DFT results

Compound	Space group	System	Method	Remark	Result	measured
GaInAs2	Pmc2_1, no. 26	-	GW (G0W0 from r2SCAN)	-	calculated minimum direct band gap 0.759 eV	Ga0.5In0.5As (alloy, F-43m): band gap = 0.81 eV
Ta2VO6	P-31m, no. 162	-	BLYP	-	calculated widest gap in the density of states around EF 0.285 eV; calculated HOMO-LUMO energy gap ΔEHL 0.285 eV	-
9R copper	-	(0001) surface plane, 12.4 Å film	DFT-LDA	doubtful: it includes the strain energy of another functional's geometry	specific surface energy 1.8 J/m²	Cu (Fm-3m): mean surface energy = 1.72 J/m² (at melting point)
Hg2Zn3S4Se	Cm, no. 8	(010) surface plane, 5.9 Å film	HSE	-	ionization energy 6.4 eV	-